DFT results

crystal & symmetry & case & theory & remark & result & measured \\
\hline
Mo4CoPtNi2 & #123 & - & MACE-MPA-0 (machine-learned potential) & - & formation energy from the elements -0.06 eV per atom & - \\
Ca2HfZrO6 & #123 & lattice parameters set to Sr2HfZrO6 values & LDA & - & conduction-band effective mass 0.50 m_e & - \\
MnFePtNi & #99 & - & PET-OMat-S (machine-learned potential) & - & single-crystal elastic constant C44 97.20 GPa; νH 0.315; vL (polycrystal) 4.910 km/s; vt (polycrystal) 2.552 km/s; θD from elastic constants 360.3 K & - \\
Ga4TeSeS2 & #156 & ε = +2% along [1-100], all other strain components zero & PBE+D3(BJ) & - & strain energy per atom 2.539 meV atom⁻¹; uniaxial stress σ (positive in tension) 1.768 GPa & - \\
Zr2S3Se & #187 & - & optB88-vdW & doubtful & density of states N(E) averaged over approximately EF ± 0.4 eV 0.251 states/eV per atom & - \\
FeCoPtNi5 & P4/mmm & -2.4% uniaxial strain along [110] & PBE & - & density of states N(E) averaged over approximately EF ± 0.2 eV 1.159 states/eV per atom; spin polarisation near the Fermi level -66.93 %; maximum atom-resolved spin moment 2.868 μB; strain energy per atom 6.246 meV atom⁻¹; uniaxial stress σ (positive in tension) -7.166 GPa & - \\
HfNb3O8 & #71 & biaxially strained by -0.8% in the (001) plane & r2SCAN & - & volume 11.8 Å³ per atom & - \\
MnPS3 & #12 & uniaxial strain ε = -4.5% along [100] & LDA & - & calculated band gap Eg 0.69 eV & unstrained MnPS3 (monoclinic, C2/m): band gap = 3.0 eV \\
BiSbTe3 & - & isolated sheet, biaxial in-plane strain ε = +0.5% & PBEsol & - & mean nearest-neighbor separation 3.044 Å; thickness excluding van der Waals radii 7.393 Å; distance from antimony to the closest atom in its first coordination shell 2.994 Å; distance from antimony to the furthest atom in its first coordination sphere 3.151 Å & - \\
CoPt2Si6 & #164 & - & AM05 & - & density of states N(E) averaged over approximately EF ± 0.2 eV 0.185 states/eV per atom & - \\
GaB3As2Sb2 & #156 & - & r2SCAN+D3(BJ) & - & density of states N(E) averaged over approximately EF ± 0.2 eV 0.037 states/eV per atom & - \\
RuSnS4 & Cmmm & - & PBE & - & density of states N(E) averaged over approximately EF ± 0.2 eV 0.626 states/eV per atom & - \\